Simulation summary

We ran a learned potential, harmonic, on a structure that the potential relaxed and DFT didn't on CoNiB2 in P2_1/m, #11 and found that its minimum optical mode frequency at Γ from a machine-learning force field (MLFF, imaginary modes negative) is 197 cm^-1, its maximum phonon frequency at Γ from a machine-learned interatomic potential (no NAC) is 801 cm^-1, its phonon ω_min over cell-doubling q (ML potential, < 0 if imaginary) is 126 cm^-1, its largest imaginary phonon frequency from a machine-learning potential (given as negative, 0 if none) is 0 cm^-1, its phonon ω_max (MLIP) is 802 cm^-1 and its mean phonon frequency ⟨ω⟩ (MLIP) is 400 cm^-1.
When CrO2 in Pbcn is calculated with r2SCAN+U, the largest local moment is 1.95 μ_B, the saturation magnetic polarisation J_s is 0.83 T, the magnitude of the spin polarisation of the Fermi-level density of states is 100 % and the ferromagnetic stabilization energy relative to the lowest competing magnetic order is 38 meV per magnetic atom. Experiment gives CrO2 (rutile, P42/mnm) a saturation magnetisation of 0.647 T (293 K).
When ordered Hf0.75Zr0.25O2 in I-42m, #121 is calculated with r2SCAN, quasi-harmonic to first order, the r2SCAN-calculated average linear thermal expansivity at T = 300 K is 12.0 ×10⁻⁶ K⁻¹, the average linear thermal expansion coefficient from 300 to 1000 K calculated with r2SCAN is 13.2 ×10⁻⁶ K⁻¹, the r2SCAN-calculated mean Grüneisen constant at 300 K is 2.36 and the thermal pressure coefficient αK_T at 300 K calculated with r²SCAN is 6.64 MPa/K.
When RaPbDyTaO6 in P2_1/c, #14 is calculated with r²SCAN, the mean atomic volume is 15.4 Å^3/atom.
We ran r2SCAN+rVV10 on CaMgP8 in C222_1, #20 and found that its ρ is 2.45 g/cm3, its energy above the convex hull of competing phases is 39 meV/atom and its E_coh is 3.72 eV/atom.
We ran HSE on Zn2GeSiP4 in I-4, #82 and found that its net magnetization is 0.00 Bohr magnetons per atom.
When a (210)-oriented surface of Li2MgGa in P-43m, #215 is calculated with r²SCAN, the surface energy σ is 0.92 J m-2.
When tetragonal GeO2 is calculated with strained cells' levels (r2SCAN, without spin-orbit coupling), the deformation potential Ξ of the conduction band is 13.7 eV.
We ran HSE on Al2Si7C7N2 in Pmn21 and found that its calculated energy gap is 2.25 eV.
We ran HSE06+D3, of the electrons alone, at long wavelengths on Sb4O2TeSeS2 in Cm, #8 and found that its optical anisotropy Δn is 0.680 and its refraction index is 3.299.
We ran r²SCAN on Th2Zn17 in R-3m, #166 and found that its ΔE_f is -0.26 eV/atom.
When Ba3Zn2Ga4 in Cmmm, #65 is calculated with a learned potential, harmonic, on a structure that the potential relaxed and DFT didn't, the minimum optical mode frequency at Γ from a machine-learning force field (MLFF, imaginary modes negative) is 66 cm^-1, the maximum phonon frequency at Γ from a machine-learned interatomic potential (no NAC) is 179 cm^-1, the phonon ω_min over cell-doubling q (ML potential, < 0 if imaginary) is 39 cm^-1, the largest imaginary phonon frequency from a machine-learning potential (given as negative, 0 if none) is 0 cm^-1, the phonon ω_max (MLIP) is 184 cm^-1 and the mean phonon frequency ⟨ω⟩ (MLIP) is 98 cm^-1.
We ran r²SCAN on ordered Mg0.5Zn0.5S in P3m1, #156 and found that its ρ is 3.02 g/cm3, its energy above the convex hull of competing phases is 32 meV/atom and its E_coh is 3.57 eV/atom.
We ran r2SCAN+rVV10 on Rh3IrS6 in P-1 and found that its ρ is 7.36 g/cm3, its energy above the convex hull of competing phases is -2 meV/atom and its E_coh is 4.97 eV/atom.
We ran r2SCAN, static, by perturbation theory on Ga19P7Se13 in Cm and found that its largest zero-frequency second-harmonic coefficient d for co-polarized fields is 52.24 pm/V and its static powder d_eff is 24.32 pm/V.
We ran derived from AMSET without the carriers' screening of phonons (r2SCAN's bands fitted to HSE06's, with spin-orbit coupling), and from the phonons' Boltzmann equation (r2SCAN) on AgZn2GaTe4 in I-42m (temperature: 300) and found that its peak p-type ZT at 600 K with the lattice thermal conductivity scaled from 300 K is 0.39.